PBE run on HfTi3NbN5 (R3m), (0001)-plane biaxial strain: -1% finished: strain perpendicular to the (0001) plane = 0.825 %
PBE+D3(BJ) run on InGaSSe (P3m1), (0001)-plane biaxial strain: +4.5% finished: strain perpendicular to the (0001) plane = -3.013 %
PBE run on Zr4CdAlC2 (P-6m2), (0001)-plane biaxial strain: -0.75% finished: strain perpendicular to the (0001) plane = 0.408 %
PBEsol run on In2Ga3P5 (R3m), (0001)-plane biaxial strain: -1.5% finished: strain perpendicular to the (0001) plane = 0.797 %
r2SCAN run on Ge5Si3 (P3m1), (0001)-plane biaxial strain: +1.2% finished: strain perpendicular to the (0001) plane = -0.342 %
PBE run on PdNiGe (P3m1), (0001)-plane biaxial strain: +0.8% finished: strain perpendicular to the (0001) plane = -1.815 %
PBEsol run on Hg2Zn5S6Te (R3m), (0001)-plane biaxial strain: +1% finished: strain perpendicular to the (0001) plane = -0.756 %
PBEsol run on In4GaP3Sb2 (R3m), (0001)-plane biaxial strain: +1.5% finished: strain perpendicular to the (0001) plane = -0.859 %
PBEsol run on La2YLuO6 (P3m1), (0001)-plane biaxial strain: -2% finished: strain perpendicular to the (0001) plane = 2.618 %
PBEsol run on WSiC2 (P3m1), (0001)-plane biaxial strain: +1.5% finished: strain perpendicular to the (0001) plane = -0.756 %
PBE+D3(BJ) run on HfTi4Se10 (P-3m1), (0001)-plane biaxial strain: -3.6% finished: strain perpendicular to the (0001) plane = 1.931 %
r2SCAN run on WMo7N8 (P3m1), -0.5% biaxial strain in the (0001) plane finished: strain perpendicular to the (0001) plane = 0.300 %
PBE run on Sn2HgSeTe2 (P-3m1), (0001)-plane biaxial strain: -0.5% finished: strain perpendicular to the (0001) plane = 0.665 %
PBE run on PtNi4 (R-3m), (0001)-plane biaxial strain: -1% finished: strain perpendicular to the (0001) plane = 0.697 %
PBEsol run on PbSiGe2 (P3m1), (0001)-plane biaxial strain: +2% finished: strain perpendicular to the (0001) plane = -0.961 %
r2SCAN run on GeTiO4 (P312), (0001)-plane biaxial strain: -1% finished: strain perpendicular to the (0001) plane = 0.269 %